Task: estimate the MACE-MPA-0 (machine-learned potential) result for tetragonal Mg2Sc2Ni (space group I4/mmm) (+2% biaxial strain in the (001) plane, other dimensions held) (remark: without LO-TO splitting).
Answer: highest phonon wavenumber at q = 0 (without LO–TO splitting) 230 cm-1

Q: What does HSE06 give for La2CoSn (space group R3m) (+1.6% biaxial strain in the (11-20) plane) (remark: without LO-TO splitting)?
A: The highest phonon wavenumber at q = 0 (without LO–TO splitting) is 189 cm-1.

Q: What does r²SCAN give for monoclinic Ru5Ge (space group P2/m) (+2% uniaxial strain along [010], other dimensions held) (remark: without LO-TO splitting)?
A: The highest phonon wavenumber at q = 0 (without LO–TO splitting) is 240 cm-1.

Task: estimate the PBEsol result for triclinic Sn3Pb5O12 (space group P1) (-0.5% biaxial strain in the (001) plane) (remark: without LO-TO splitting).
Answer: highest phonon wavenumber at q = 0 (without LO–TO splitting) 606 cm-1

Q: What does r²SCAN give for TiGaB (space group P-6m2) (-0.5% biaxial strain in the (0001) plane) (remark: without LO-TO splitting)?
A: The highest phonon wavenumber at q = 0 (without LO–TO splitting) is 654 cm-1.

Q: What does LDA give for cubic Ba2YSbO6 (space group Fm-3m) (on the lattice of Ba2ScSbO6) (remark: without LO-TO splitting)?
A: The highest phonon wavenumber at q = 0 (without LO–TO splitting) is 853 cm-1.

Task: estimate the r2SCAN+D3(BJ) result for trigonal Ti2Mo2S5Te3 (space group P3m1) (remark: without LO-TO splitting).
Answer: highest phonon wavenumber at q = 0 (without LO–TO splitting) 434 cm-1

Task: estimate the r²SCAN result for tetragonal ZrTiAs (space group I4/mmm) (remark: without LO-TO splitting).
Answer: highest phonon wavenumber at q = 0 (without LO–TO splitting) 351 cm-1